Calculated properties

Ba3AlO5 [I4/mcm] was studied in r²SCAN+rVV10, where its density equals 5.75 g/cm³, its energy above competing phases equals 48 meV/atom, its cohesive energy equals 5.65 eV/atom and its states at Fermi level equals 0.49 per eV per atom.
orthorhombic ZrSc2O5 [Pnma, no. 62] was studied in HSE06 hybrid DFT, where its calculated least direct gap equals 4.93 eV, its calculated band gap with spin-orbit coupling equals 4.93 eV, its density equals 4.45 g/cm³ and its energy above competing phases equals 147 meV/atom.
triclinic ordered Hf0.25Zr0.75O2 [P-1, no. 2] was studied in r2SCAN meta-GGA, where its density equals 6.84 g/cm³, its energy above competing phases equals 0 meV/atom and its cohesive energy equals 7.60 eV/atom.
Within r2SCAN meta-GGA, monoclinic Ta2As4O15 [P21, no. 4] is found to have a depth of the self-trapped hole's level of 2.85 eV and a hole self-trapping energy of 1.244 eV.